Task: estimate the r2SCAN result for N on O's site in a stack of amorphous ZrO2 between TiN(001) electrodes (d = 2.1 Å from the electrode's outermost plane, interface 1, 1 Ti + 3 Zr coordination, 8.6×10¹³ cm^-2) (remark: one site in one model; includes another atom's leaving its site; includes a wider rearrangement of the stack; another form of the defect shifts it differently; the oxide holds a little charge at the Fermi level; only its sign was checked against measurements).
Answer: ΔΦB,n (> 0 when the effective work function increases) -0.16 eV

Task: estimate the r2SCAN result for H interstitial in a TiN(001)/amorphous HfO2/TiN(001) stack (interface 1, 3.2 Å on the electrode side, density per area 8.6×10¹³ cm⁻²) (remark: one site in one model; only its sign was checked against measurements).
Answer: ΔΦB,n (> 0 when the effective work function increases) 0.00 eV

Q: What does r2SCAN give for C_O in the Ru(0001)/a-SiO2/Ru(0001) stack with 1.1 excess O per nm² (d = 1.1 Å from the electrode's outermost plane, interface 1, 1 Ru + 1 Si coordination, 10.5×10¹³ cm^-2) (remark: one site in one model; the defect moves or rebonds away from this site; only its sign was checked against measurements)?
A: The ΔΦB,n (> 0 when the effective work function increases) is -0.12 eV.

Task: estimate the r2SCAN result for the O vacancy in TiN(001)/a-Al2O3/TiN(001) (d = 2.2 Å from the electrode's outermost plane, interface 1, 3 Al + 1 Ti coordination, 8.6×10¹³ cm^-2) (remark: one site in one model; includes a wider rearrangement of the stack; only its sign was checked against measurements).
Answer: ΔΦB,n (> 0 when the effective work function increases) 0.05 eV

Task: estimate the PBEsol result for a Ti vacancy in a stack of orthorhombic Hf0.5Zr0.5O2 between TiN(111) electrodes (in the electrode's outer plane at interface 1, at a site bonded to 3 N + 1 O + 1 Zr, 6.3×10¹³ per cm²) (remark: one site in one model; the defect moves or rebonds away from this site; includes another atom's leaving its site; includes a wider rearrangement of the stack; another form of the defect shifts it differently; the oxide holds a little charge at the Fermi level; only its sign was checked against measurements).
Answer: ΔΦB,n (> 0 when the effective work function increases) 0.22 eV

Q: What does LAK give for N interstitial in an Mo(110)/amorphous Al2O3/Mo(110) stack (at interface 1, 1.3 Å away from the last atomic plane of the electrode, 8.9×10¹³ cm⁻²) (remark: one site in one model; only its sign was checked against measurements)?
A: The ΔΦB,n (> 0 when the effective work function increases) is -0.08 eV.

Task: estimate the HSE06 result for N interstitial in an Ru(0001)/amorphous HfO2/Ru(0001) stack (at interface 1, 1.0 Å away from the last atomic plane of the electrode, 10.5×10¹³ cm⁻²) (remark: one site in one model; run without spin; only its sign was checked against measurements).
Answer: ΔΦB,n (> 0 when the effective work function increases) 0.06 eV

Task: estimate the HSE06 result for Al substituting for Ta in a TaN(001)/monoclinic HfO2(001)/TaN(001) stack (outermost electrode layer at interface 1, site coordinated by 4 N + 1 O, 7.5×10¹³ cm⁻²) (remark: one site in one model; includes a wider rearrangement of the stack; another form of the defect shifts it differently; only its sign was checked against measurements).
Answer: ΔΦB,n (> 0 when the effective work function increases) -0.16 eV

Task: estimate the LAK result for interstitial O in a stack of monoclinic HfO2(010) between Mo(110) electrodes with 5.6 more O per nm² (at interface 1, 1.3 Å away from the last atomic plane of the electrode, 9.4×10¹³ cm⁻²) (remark: one site in one model; only its sign was checked against measurements).
Answer: ΔΦB,n (> 0 when the effective work function increases) 0.05 eV

Q: What does PBEsol give for F on O's site in a stack of amorphous Al2O3 between W(110) electrodes with 6.2 more O per nm² (1.8 Å from the electrode's outer plane at interface 1, at a site bonded to 1 Al + 3 W, 8.8×10¹³ per cm²) (remark: one site in one model; the defect moves or rebonds away from this site; only its sign was checked against measurements)?
A: The ΔΦB,n (> 0 when the effective work function increases) is 0.23 eV.

Q: What does LAK give for interstitial F in a stack of monoclinic HfO2(001) sandwiched between TaC(001) electrodes (at interface 1, 2.3 Å away from the last atomic plane of the electrode, 7.5×10¹³ cm⁻²) (remark: one site in one model; only its sign was checked against measurements)?
A: The ΔΦB,n (> 0 when the effective work function increases) is 0.19 eV.

Task: estimate the HSE06 result for interstitial H in a W(001)/orthorhombic Hf0.5Zr0.5O2/W(001) stack (at interface 2, 1.5 Å away from the last atomic plane of the electrode, 7.5×10¹³ cm⁻²) (remark: one site in one model; only its sign was checked against measurements).
Answer: ΔΦB,n (> 0 when the effective work function increases) -0.04 eV